Simulation summary

Q: What does HSE06+D3(BJ)//r2SCAN+rVV10 give for a 2-atom Rh cluster on Si(111), with one H on each top Si atom (lowest form found, including any reaction with the surface) (remark: the same calculation in r2SCAN+rVV10 missed its lab check; it reacts with the surface, and a lower structure may well be missing)?
A: The E_b = [n E_adatom/slab − E_cluster/slab − (n − 1) E_slab]/n is 0.08 eV and the per-atom atomization energy of the supported cluster, to free atoms and the bare surface is 4.13 eV.

Task: estimate the LAK on r2SCAN geometries result for an O atom (bonded to 3 In; 3.38 Å from the defect) at an O vacancy holding one H (charge -1; as H on metal; the missing O was bonded to 2 In and 1 Zn; nearest metals In at 1.4 Å, In at 2.4 Å, Zn at 2.6 Å, Ga at 3.1 Å and In at 3.7 Å) in low-density a-InGaZnO₄ (ρ = 4.75 g/cm³) (remark: such values missed their lab check; a learned potential made the glass; metals trap two of the electrons, and in HSE06 such forms are almost never as stable as charge +1).
Answer: NQCC C_Q for ¹⁷O 5.27 MHz

Q: What does r2SCAN+rVV10 on rev-vdW-DF2 geometries give for W adatom on a free-standing 1H-NbS₂ monolayer containing a single top-layer S vacancy (remark: this method missed its lab check; noisy, as this method makes the sheet falsely magnetic; a lower state that displaces an atom of the sheet isn't counted)?
A: The E_b at the lowest-energy site, relative to the free atom (positive = bound) is 5.98 eV and the relative energy of the deepest site (zero: adatom on pristine sheet) is 0.39 eV.

Q: What does rev-vdW-DF2//r2SCAN+rVV10 give for the reaction O-H* + Hf(NMe2)4 → O-Hf(NMe2)3* + HNMe2 (Hf(NMe2)4 = tetrakis(dimethylamido)hafnium) at a full inhibitor layer of bis(dimethylamino)dimethylsilane (bound by SiMe2(NMe2)2 + H* → SiC4H12N* + C2H7N; 0.7 per nm²) on methylated a-SiO₂ slab modeling SiOCH, bearing 2.8 Si-CH₃ groups and 1.4 OH groups per nm² (1.45 nm² periodic slab model) (remark: not checked against measurements; one patch of a glass that a learned potential made; the slab may have a lower form; the top may be a constrained point on the way into the layer)?
A: The E_TS relative to the separated reactants is -0.25 eV.

Q: What does rev-vdW-DF2//r2SCAN+rVV10 give for the reaction Ru(tmm)(CO)3 → Ru(tmm)(CO)3* (between the inhibitors; Ru(tmm)(CO)3 = tricarbonyl(trimethylenemethane)ruthenium) at a full inhibitor layer of trimethylamine (bound by NMe3 → C3H8N* + ½ H2; 3.2 per nm²), less one molecule per cell, on pristine Ru(0001) (1.57 nm² periodic slab model) (remark: not checked against measurements; the top may be a constrained point on the way into the layer)?
A: The E_TS relative to the separated reactants is -0.22 eV and the E_TS − E_IS, with the adsorbed state as initial state (IS) is 0.44 eV.

Q: What does PBE0-D3(BJ)//ωB97X-D3(BJ) give for the formation of Ta((CH₃)₃CNH)(N(CH₃)₂)3(NH₂) from Ta((CH₃)₃CN)(N(CH₃)₂)3 and NH₃ in the gas phase (remark: not checked against measurements)?
A: The ΔH‡ (298 K, singlet path, vs. separated reactants) is 48.2 kJ/mol.

Q: What does transition-state theory on rev-vdW-DF2//r2SCAN+rVV10 give for the reaction Ru(tmm)(CO)3 → Ru(tmm)(CO)2* + CO (Ru(tmm)(CO)3 = tricarbonyl(trimethylenemethane)ruthenium) at a full inhibitor layer of trimethoxy(propyl)silane (bound by Si(nPr)(OMe)3 + H* → SiC5H13O2* + CH4O; 2.3 per nm²) on hydroxylated monoclinic ZrO2(-111), with 4.5 bridging OH per nm² (1.33 nm² cell, gas at 10 Pa) (remark: not checked against measurements; from a constrained structure, not a true saddle; the final products' energy is unknown; with estimated vibrations)?
A: The log10 of the site-normalised net rate (s⁻¹) at 150 °C, parallel reactions not considered is -63.9, the log10 of the site-normalised net rate (s⁻¹) at 250 °C, parallel reactions not considered is -51.8 and the log10 of the site-normalised net rate (s⁻¹) at 350 °C, parallel reactions not considered is -43.6.

Q: What does RPBE//rev-vdW-DF2 give for the reaction Me-amd* → CH3NC(CH3)NCH2* + H* on Ru/Si-terminated CsCl-type RuSi(110) (Me-amd: N,N'-dimethylacetamidinate) (remark: not checked against measurements)?
A: The ΔE of reaction with adsorbates at infinite separation is 0.47 eV.

Task: estimate the HSE06 on r2SCAN geometries result for a Zn atom (bonded to 4 O; 3.60 Å from the defect) at an O vacancy holding one H (charge -1; as H on metal; the missing O was bonded to 2 Ga and 1 Zn; nearest metals Ga at 1.7 Å, Zn at 1.8 Å, Ga at 2.5 Å, Zn at 3.1 Å and Zn at 3.3 Å) in amorphous Ga-Zn oxide (Ga:Zn = 1:5) (remark: such values missed their lab check; a learned potential made the glass; metals trap two of the electrons, and in HSE06 such forms are almost never as stable as charge +1).
Answer: nuclear quadrupole coupling constant C_Q of ⁶⁷Zn -21.4 MHz

Task: estimate the PBEsol on rescaled r2SCAN geometries result for brittle cleavage parallel to the (110) crystallographic plane of PbTe (Fm3̄m) (cleavage across an interplanar gap of 2.31 Å, exposing Pb and Te atoms on each side) (remark: not checked against measurements).
Answer: relaxed work of separation W_sep in the 1×1 surface cell (both surfaces combined) 0.882 J m⁻², ideal work of separation W_sep to create two unrelaxed surfaces 0.984 J m⁻² and peak cohesive stress in unrelaxed cleavage, approximated by the stress at r2SCAN's peak-stress opening 6.10 GPa

Q: What does harmonic transition-state theory on optB88-vdW//rev-vdW-DF2 give for the dissociation step *Al(CH₃)₃I → *Al(CH₃)₂I + *CH₃ on the (111) facet of Al₃Sc terminated by both Al and Sc (remark: the same calculation in rev-vdW-DF2 missed its lab check on barriers; no saddle, as the path falls straight to the products)?
A: The log10 of the reverse reaction rate per site in s⁻¹ at unit coverages and 300 °C is 6.0.

Q: What does PBE0-D3(BJ)//ωB97X-D3(BJ) give for the gas-phase formation of WO₂(SiH₃)Cl and HCl from WO₂Cl₂ and SiH₄ by silylation (remark: not checked against measurements)?
A: The ΔH‡ (298 K, singlet path, vs. separated reactants) is 149.3 kJ/mol.

Q: What does B2GP-PLYP-D3(BJ)//ωB97X-D3(BJ) give for gaseous WF2Cl⁺ (triplet, cation of: chlorodifluorotungsten) (remark: the singlet is spin-contaminated, so the true gap may differ much; a ground state's spin is unsure)?
A: The electronic energy of the singlet state with respect to the triplet state is 0.11 eV.

Task: estimate the HSE06-D3(BJ)//r2SCAN+rVV10 result for the reaction O-[C4H12NSi]* + MoOCl4 → O-MoCl4(O[C4H12NSi])* at a full inhibitor layer of bis(dimethylamino)dimethylsilane (bound by SiMe2(NMe2)2 + H* → SiC4H12N* + C2H7N; 1.8 per nm²) on amorphous Al₂O₃ with 7.2 OH/nm² (1.11 nm² periodic slab model) (remark: not checked against measurements; from a constrained structure, not a true saddle; its electronic state is in doubt; one patch of a glass that a learned potential made; the slab has a lower form).
Answer: E_TS − E_IS, with the adsorbed state as initial state (IS) 1.65 eV

Task: estimate the PBEsol on r2SCAN geometries result for cobalt impurity atoms dissolved in Ta₂N (P3̄1m) (rich limits from the elemental reference phases or the onset of spontaneous vacancy formation, neglecting secondary compound phases) (remark: not checked against measurements).
Answer: equilibrium activation energy for diffusion by the interstitial mechanism, relative to its most stable site (Ta-rich limit) 2.97 eV and equilibrium activation energy for diffusion by the interstitial mechanism, relative to its most stable site (N-rich limit) 4.55 eV

Q: What does rev-vdW-DF2 give for the reaction HCl* → Cl* + H* on Mo(110) precovered with 8.0 N per nm² (1.12 nm² cell)?
A: The stretched Cl-H bond length in the TS geometry (bond breaking) is 1.49 Å, the magnitude of the TS imaginary frequency with the slab atoms held fixed is 635 cm⁻¹, the net Bader charge of the adsorbate at the transition state is -0.19 e and the ZPE(TS) − ZPE(reactant state) is -0.08 eV.

Q: What does ωB97M-V/SMD//B3LYP-D4 give for the oxidation of the Ge–Ge bond in the germanium cluster model GeH₂(GeH₃)–GeH₃ by ClO⁻ in aqueous solution (extra explicit H2O: 3, etchant: 1 mol/L, mechanism: one-step oxidation) (remark: this method missed its lab check; ωB97M-V's barriers for Ge and SiGe are far above those from measured etch rates)?
A: The Gibbs free energy of activation ΔG‡ at 25 °C for the greatest climb from the reactants or any previously reached minimum is 129.1 kJ/mol, the log10 of the per-bond transition state theory rate in s⁻¹ at 25 °C in 1 M etchant is -9.8 and the log10 k_Eyring (second order, per bond, k in L mol⁻¹ s⁻¹, dilute limit, 25 °C) is -9.8.

Task: estimate the LDA on r2SCAN+rVV10 geometries result for the (112̄0)-oriented 180° domain wall in AlN with the wurtzite structure (armchair domain wall between opposite polarities, +3% biaxial strain transverse to the polar axis) (remark: not checked against measurements).
Answer: domain wall energy 259.8 mJ/m² and domain-wall migration barrier per unit area 206.2 mJ/m²

Q: What does harmonic transition-state theory on rev-vdW-DF2 give for the reaction Ta(NH2)Cp(CO)* → TaCp(NH)(CO)* + H* on N-terminated ε-TaN(10-11) (remark: this method missed its lab check on barriers)?
A: The log10(k_f/s⁻¹) at 200 °C is 3.9, the log10(k_f/s⁻¹) at 300 °C is 5.6, the log10(k_f/s⁻¹) at 400 °C is 6.7 and the log10 of the reverse reaction rate per site in s⁻¹ at unit coverages and 300 °C is -1.9.

Q: What does RPBE on r2SCAN+rVV10 geometries give for Al/1T-SnS₂ monolayer with one upper-face S monovacancy (one Al atom, no substrate) (remark: the same calculation in r2SCAN+rVV10 missed its lab check; a site away from the opening is lower)?
A: The E_b at the lowest-energy site, relative to the free atom (positive = bound) is 4.58 eV and the relative energy of the deepest site (zero: adatom on pristine sheet) is -1.39 eV.

Q: What does scalar-relativistic r2SCAN give for an isolated pair of neutral Ne and P atoms (lowest electronic state found, positive if the P end is positive)?
A: The μ at 2.4 Å separation is -0.63 D, the μ at 2.6 Å separation is -0.39 D, the μ at 2.8 Å separation is -0.24 D and the μ at 3 Å separation is -0.14 D.

Q: What does transition-state theory on rev-vdW-DF2//r2SCAN+rVV10 give for the reaction Hf(OiPr)4 → C12H27HfO4* + H* (by C-H scission; Hf(OiPr)4 = tetraisopropoxohafnium) at a full inhibitor layer of aniline (bound by aniline → C6H6N* + ½ H2; 5.4 per nm²), less one molecule per cell, on pristine Cu(111) (in-plane cell area 1.48 nm², pressure of the gas 10 Pa) (remark: not checked against measurements; assumes that the H is carried off; with estimated vibrations)?
A: The log10 of the site-normalised net rate (s⁻¹) at 150 °C, parallel reactions not considered is -17.7, the log10 of the site-normalised net rate (s⁻¹) at 250 °C, parallel reactions not considered is -15.1 and the log10 of the site-normalised net rate (s⁻¹) at 350 °C, parallel reactions not considered is -13.3.

Task: estimate the rev-vdW-DF2//r2SCAN+rVV10 result for N/NiAl(110) with 17.3 N atoms nm⁻² adsorbed on the originally clean surface (in-plane supercell area: 0.92 nm2) (remark: a rebuilt layer, which a real surface needn't reach; r2SCAN+rVV10 missed its lab check on level shifts).
Answer: work function 4.96 eV and work function shift with respect to the unmodified surface 0.08 eV

Task: estimate the DD-PBE0 result for interstitial O in amorphous In-Zn oxide (In:Zn = 1:3) (at a site where it rests at charge 0 as a peroxide ion, with O bonded to Zn at 2.08 Å, In at 2.27 Å, and O bonded to Zn at 2.02 Å, Zn at 2.02 Å, Zn at 2.05 Å, Fermi level at the conduction band minimum, against ½O2) (remark: a learned potential made the glass; not checked against measurements, and a related check on crystals missed; one site in one model).
Answer: defect formation energy, q = 0 1.00 eV